Calculated properties

DFT (r2SCAN) predicts that SrO (111) (Fm-3m) (O termination, Sr site 1.09 Å deeper than the outermost atom, 17.9 Å slab with Sr-terminated back face, cleaved at a 1.49 Å interplanar gap, geometry optimized with 1×1 periodicity) (remark: may depend on the slab's thickness) has an outward displacement from the ideal bulk position of 0.11 angstrom, an in-plane displacement from the bulk position of 0.00 angstrom, a QTAIM atomic charge of 1.56 e, a minimum Sr-O distance of 2.373 angstrom and an atomic magnetic moment of 0.01 μB.

G0W0@ωB97X-D3(BJ)//ωB97X-D3(BJ) predicts that gaseous Al(NH3) (name: amminealuminium) (remark: not checked against measurements; a structure keeps a stray imaginary mode) has a binding energy of occupied level 1, counted from the highest, with levels of like energy grouped of 5.0 eV, a binding energy of occupied level 2, counted from the highest, with levels of like energy grouped of 8.2 eV, a binding energy of occupied level 3, counted from the highest, with levels of like energy grouped of 9.0 eV, a binding energy of occupied level 4, counted from the highest, with levels of like energy grouped of 14.0 eV, a binding energy of occupied level 5, counted from the highest, with levels of like energy grouped of 18.2 eV and a binding energy of occupied level 6, counted from the highest, with levels of like energy grouped of 29.3 eV.

DFT (r2SCAN) predicts that an O atom (bonded to 4 In; 3.42 Å from the defect) at an O vacancy (charge +2; the missing O was bonded to 2 In and 2 Zn; nearest metals Zn at 2.4 Å, In at 2.6 Å, Zn at 2.6 Å, In at 2.7 Å and In at 3.3 Å) in amorphous oxide with a metal composition of In:Ga:Zn = 5:1:3 (remark: such values missed their lab check; a learned potential made the glass; includes a lasting rearrangement of the glass) has a C_Q (e²qQ/h) of ¹⁷O of 2.92 MHz and an electric field gradient asymmetry parameter of 0.73.

DD-RSH-CAM predicts that Pd on Sb's site in stibnite Sb2S3 (Pnma) (on the 4c site with 5 S neighbours at a mean 2.70 Å) (remark: less sure for a partly filled d or f shell) has a charge-state transition level (1+/0) referenced to the VBM of 0.15 eV, a charge-state transition level (1+/0) under the CBM of 1.66 eV, a charge-state transition level (0/1-) referenced to the VBM of 0.56 eV, a charge-state transition level (0/1-) under the CBM of 1.26 eV, a charge-state transition level (1-/3-) referenced to the VBM of 1.35 eV and a charge-state transition level (1-/3-) under the CBM of 0.46 eV.

rev-vdW-DF2 predicts that CH2CH2I adsorbed on PF3-precovered Ru(0001) with 2.9 PF3 per nm² (in-plane cell area 1.02 nm²) (remark: an adsorbed state may be short-lived) has a d(C_ads–Ru_surf), shortest of 2.17 angstrom, a d(H_ads–Ru_surf), shortest of 1.96 angstrom, a d(I_ads–Ru_surf), shortest of 2.69 angstrom, a longest C-H bond length in the adsorbate of 1.15 angstrom, an intra-adsorbate C–C bond length of 1.50 angstrom and a d(C–I) in the adsorbate of 2.33 angstrom.

finite-field PBEsol gives those unreacted O-H bonds that were held in place (4 per cell) around the step O-HfI3* + NH3 → O-HfI2(NH2)* + HI (earlier: HfI4 binds at O-H and loses I as HI) on α-cristobalite SiO2(101) with 4.9 single silanols per nm² (1.6 nm² cell) (remark: not checked against measurements; another conformer than in r2SCAN+rVV10; the product may have lower forms; each bond is taken as a local mode) a post-reaction IR intensity summed over their stretching modes, with the field perpendicular to the surface of 155 km/mol.

HISS + transition-state theory with r2SCAN prefactors gives an interstitial H2 molecule in amorphous Ga2O3 (mean over sites beside voids) (remark: a learned potential made the glass; not checked against measurements) a log10 rate constant (s⁻¹) for the lowest-barrier conversion of H2 into one metal-bound H and a hydroxyl, q = 0, T = 100 °C of -0.7.

PBEsol with a finer k-mesh on r2SCAN+rVV10 geometries gives a shorted capacitor of polar (Pca21) HfO2 (001) between Ti-ended TiN(111) electrodes (8 cation planes thick, rock-salt TiN strained to fit the film, abrupt single-domain model, polarization counted from cubic fluorite, with 1/2 O removed for each outermost cation at its top interface, polarized away from the top interface) (remark: not checked against measurements; includes any change in the interface's reconstruction) a ΔE vs. stoichiometric interface (ref. O2, 0 K, no correction) of 5.41 eV per O removed.

DFT (r2SCAN) gives (111) cleavage of BeSe (F-43m) (split across an interplanar gap of 2.24 Å, exposing beryllium on one face and selenium on the opposite face) a largest site magnetic moment with the two halves pulled rigidly apart by 2.6 Å of 0.08 μB and a largest site magnetic moment with the two halves pulled rigidly apart by 3.6 Å of 0.11 μB.

LAK with a full core hole on r2SCAN geometries gives an O atom (neighbours Zn at 1.94 Å (which has 4 O), Zn at 1.96 Å (4 O), Zn at 1.97 Å (4 O), Zn at 1.99 Å (4 O)) in amorphous Ga-Zn-O with Ga:Zn = 1:5 (pristine, quenched model 7, 1 eV broadening, energies calibrated against the measured ZnO peak) (remark: not checked against measurements; a learned potential made the glass) an O K-edge XAS peak cross-section (1st of 2 peaks) of 1.26 Mb and an absolute height of the 2nd of 2 peaks in the oxygen K-edge absorption spectrum of 0.51 Mb.

transition-state theory on r2SCAN+rVV10 predicts that the reaction Cr(CO)6 → Cr(CO)5* + CO (neutral ligand's displacement) on (0001) surface of β-Si3N4 covered by 6.0 NH2 and 6.0 NH per nm² (A = 1.50 nm² per surface cell) (remark: not checked against measurements) has a log rate (base 10, s⁻¹ per free site) with the gas at 1 Torr as the initial state, at 100 °C of -14.4, a log rate (base 10, s⁻¹ per free site) with the gas at 1 Torr as the initial state, at 200 °C of -11.0, a log rate (base 10, s⁻¹ per free site) with the gas at 1 Torr as the initial state, at 300 °C of -8.8, a log rate (base 10, s⁻¹ per free site) with the gas at 1 Torr as the initial state, at 400 °C of -7.2, a lg(k/s⁻¹), adsorbed state → TS, at 100 °C of -8.1 and a lg(k/s⁻¹), adsorbed state → TS, at 200 °C of -3.6.

r2SCAN on HSE06 geometries gives carbon substituting for aluminum next to the aluminum vacancy in sapphire (Al2O3) (charge 0, spin 1, about C1 symmetry, nucleus: C with 3 O at 1.28 to 1.29 Å, part of the defect, 6.87 Å from the atom with the most spin) (remark: the ground state is unsure; in a test radical the isotropic part was over 25% off the all-electron value) an isotropic ¹³C hyperfine coupling constant of -0.02 MHz and a dipolar part of the ¹³C hyperfine interaction, (A∥ − A_iso)/2 of 0.31 MHz.

rev-vdW-DF2 predicts that F_1 on clean InAs(110) (remark: the same calculation in r2SCAN+rVV10 missed its lab check on barriers) has an adatom migration barrier for hopping in the most favourable direction of 0.217 eV.

r2SCAN-D4//ωB97X-D3(BJ) predicts that the formation of Ga(CH2)(CH3)2 and HF from Ga(CH3)3 and a free F atom via gas-phase abstraction (remark: the same calculation in ωB97M-V missed its lab check on activation energies; the saddle lies below the separated products) has an enthalpy of the doublet transition state relative to the separated reactants at 298 K of -186.0 kJ mol⁻¹.

hybrid DFT (HSE06) gives tetragonal P42/nmc Hf0.5Zr0.5O2 co-doped with Sc on 3.12% of cation sites and H on 1.56% of anion sites (fully relaxed, single Zr16Hf15ScO63H SQS) (remark: the same calculation in r2SCAN+rVV10 missed its lab check; functionals disagree widely) an average clamped static dielectric constant of 60.6, a minimum principal static dielectric constant (clamped, constant strain) of 18.2, an intermediate principal component of the static permittivity tensor (clamped) of 79.7 and a largest principal static dielectric constant at fixed strain of 83.9.

optB86b-vdW on r2SCAN geometries predicts that Rh on Si's site in TiSi2 (Cmcm) (the lowest of the inequivalent sites, rich limits set by the pure elements or spontaneous vacancies, ignoring other compounds) (remark: not checked against measurements) has a solution energy of Rh under Ti-rich conditions, relative to bulk Rh of -1.54 eV and a solution energy of Rh under Si-rich conditions, relative to bulk Rh of -0.69 eV.

binary-encounter-Bethe (BEB) theory on G0W0 levels//ωB97X-D3(BJ) predicts that gaseous Ir(hfac)(CO)2 (name: dicarbonyl(hexafluoroacetylacetonato)iridium) (remark: not checked against measurements) has a total electron-impact ionization cross section at the peak of 29.7 Å² and an electron energy at the ionization cross section maximum of 98 eV.

HSE06 at r2SCAN's lattice gives silicon substituting for indium next to zinc substituting for indium in c-In2O3 (charge 0, C1 symmetry, local vibrational mode: the 2nd highest of 4 found about its light atoms, mainly a stretch of O-Si) (remark: its lab check passed, but had no case like this; the structure may be metastable in r2SCAN) a wave number within the harmonic approximation of 775 cm^-1.

HSE06 on r2SCAN geometries gives the O PKA in InGaZnO4 (layered structure with Ga/Zn ordering, lattice parameters b < a < c, bonded to 1 Ga and 3 In, 182-atom cell, 0 K, knock-on direction roughly 3° off [100], 62° away from the nearest bond direction, path passing 0.9 Å from the In atom 3.9 Å ahead, one trajectory after a 14.3 eV recoil) (remark: not checked against measurements; may be off, as a trajectory didn't conserve energy well; may depend on the k-points and the cell's size) a max. PE over trajectory frames (perfect lattice taken as zero) of 11.28 eV.

HISS + one-dimensional multiphonon theory with HSE06 coupling predicts that S on As's site next to interstitial H in zinc-blende GaAs (F-43m) (net spin 0 μB at charge +2 and 1 μB at charge +1, in a metastable form at charge +2) (remark: one charge is never the lowest (negative U); the pair isn't bound at some charges; depends on where the coupling is taken; such values missed their lab check badly, and real capture can be far faster) has a hole capture cross-section σp at 300 K via direct multiphonon emission, defect charge q = +1 before capture of 1.3e-16 cm².

HSE06 on r2SCAN geometries gives an In atom (bonded to 5 O; 3.98 Å from the defect) at interstitial H (charge -1; as H on metal; nearest metals In at 1.9 Å, Ga at 1.9 Å, Zn at 2.6 Å, Ga at 2.8 Å and Zn at 3.1 Å) in amorphous oxide with a metal composition of In:Ga:Zn = 1:4:1 (remark: such values missed their lab check, which had only other elements; a learned potential made the glass; usually not the lowest form at this charge; includes a lasting rearrangement of the glass) a ¹¹⁵In C_Q of 133 MHz.

r2SCAN on HSE06 geometries predicts that Ta on Hf's site next to Y on Hf's site in monoclinic HfO2 (P21/c) (charge +1, spin 1/2, about C1 symmetry, nucleus: O with 1 Ta at 1.90 Å, 1 Hf at 2.18 Å and 1 Y at 2.21 Å, 2.88 Å from the atom with the most spin) (remark: in a test radical the isotropic part was over 25% off the all-electron value) has an isotropic ¹⁷O hyperfine constant A_iso of -4.99 MHz and a ¹⁷O dipolar hyperfine coupling T (A∥ = a_iso + 2T) of -4.68 MHz.

r2SCAN+rVV10 predicts that anatase TiO2 (100) (bulk I41/amd, free-standing slab, 8 cation layers) (peroxo groups on both faces, from 3 extra O on each per 72 Å², 2×1 cell) (remark: the same calculation in HSE06 missed its lab check; the k-mesh can miss a band edge) has an IP (bulk VBM, average of both sides) of 7.65 eV.

PBEsol on r2SCAN+rVV10 geometries predicts that a free-standing rutile (P42/mnm) TiO2(110) slab with 6 cation layers (2×1 cell, bare, 2 Al and 1 V_O per 38 Å² cell with Al substituted for Ti, dopants in the outermost cation layer) (remark: not checked against measurements) has a solution energy (taking up corundum and giving off rutile TiO2) of 0.874 eV per Al and a change in vacuum-level discontinuity on dopant incorporation (surface near the dopants minus remote surface) of -0.39 eV.